Calculated properties

Experiment gives Ga2Se3 (phase not stated) a formation enthalpy of -405.85 kJ/mol (298 K). When beta-gallium(III) selenide in Cc is calculated with HSEsol, the formation energy from the elements is -0.7 eV/atom.
We ran r²SCAN on Sc4NiAu3 in P4/mmm and found that its formation energy from the elements is -0.7 eV/atom.
We ran r²SCAN on Sc4PdZn3 in Im-3m and found that its formation energy from the elements is -0.5 eV/atom.
When Ti2ZnGa3 in Cmmm is calculated with r²SCAN, the formation energy from the elements is -0.5 eV/atom.
We ran r²SCAN on CaAsP2 in P-1 and found that its formation energy from the elements is -0.7 eV/atom.
When LiYRuH6 in F-43m is calculated with r²SCAN, the formation energy from the elements is -0.6 eV/atom.
We ran r2SCAN+rVV10 on Sr3GeO in Pnma and found that its formation energy from the elements is -1.6 eV/atom.
We ran r2SCAN+rVV10 on CsTe4 in P21/c and found that its formation energy from the elements is -0.5 eV/atom.
When MnFe3Al4 in P4/mmm (nonmagnetic calculation) is calculated with r²SCAN, the formation energy from the elements is 0.0 eV/atom.
When LiIn in Fd-3m is calculated with r2SCAN+rVV10, the formation energy from the elements is -0.3 eV/atom.
We ran r²SCAN on AgGaMo2O8 in C2/c and found that its formation energy from the elements is -1.9 eV/atom.
We ran r²SCAN on Sr2IrO4 (distrontium iridium tetroxide) in I4/mmm and found that its formation energy from the elements is -2.2 eV/atom.
When Sb2TeSe2 in R3m is calculated with r2SCAN+rVV10, the formation energy from the elements is -0.2 eV/atom.
In the lab, CaF2 (Fm-3m) shows a formation enthalpy of -1215 kJ/mol (298.15 K). When CaF2 in Fm-3m is calculated with r²SCAN, the formation energy from the elements is -4.2 eV/atom.
When NbNi (phase not stated) is measured, the formation enthalpy is -45.2 kJ/mol. We ran r²SCAN on NbNi in R-3m and found that its formation energy from the elements is -0.2 eV/atom.
We ran r²SCAN on Ti2AlN MAX phase and found that its formation energy from the elements is -1.3 eV/atom.
We ran r²SCAN on NaCaVO4 in Cmcm and found that its formation energy from the elements is -2.8 eV/atom.
We ran r2SCAN+U+rVV10 on CrO(PO4) in P4/n and found that its formation energy from the elements is -2.1 eV/atom.
When CaAlSiH in P3m1 is calculated with r²SCAN, the formation energy from the elements is -0.5 eV/atom.
When Cd3AsI3 in Pm is calculated with r2SCAN+rVV10, the formation energy from the elements is -0.5 eV/atom.
We ran r²SCAN on Ti10Al3Sb3 in Fmm2 and found that its formation energy from the elements is -0.5 eV/atom.
When Hf2TaSi2 in P4/mbm is calculated with r²SCAN, the formation energy from the elements is -0.8 eV/atom.
When NbFeB2 in Pnma is calculated with r²SCAN, the formation energy from the elements is -0.6 eV/atom.
We ran r²SCAN on ZnGa2GeAs4 in I-42m and found that its formation energy from the elements is -0.3 eV/atom.
We ran GGA-PBEsol on C14 TiZn2 in P6_3/mmc and found that its formation energy from the elements is -0.2 eV/atom.
We ran r2SCAN+rVV10 on SnSe3 in C2/m and found that its formation energy from the elements is -0.3 eV/atom.
We ran r2SCANh on SrNi4O8 in R-3m and found that its formation energy from the elements is -1.4 eV/atom.
We ran r²SCAN on As2Se5 (arsenic pentaselenide) in Fdd2 and found that its formation energy from the elements is -0.1 eV/atom.
When Mg2GeSiN4 in Pmn21 is calculated with r²SCAN, the formation energy from the elements is -1.0 eV/atom.
We ran r²SCAN on ScMnSi2 in Pbam and found that its formation energy from the elements is -0.6 eV/atom.
Experimentally, PbO (P4/nmm) has a formation enthalpy of -219 kJ/mol (litharge (red), 298.15 K). We ran r2SCANh on PbO in P4/nmm and found that its formation energy from the elements is -1.2 eV/atom.
When Mn4Co3 in I4/mmm is calculated with r²SCAN, the formation energy from the elements is -0.2 eV/atom.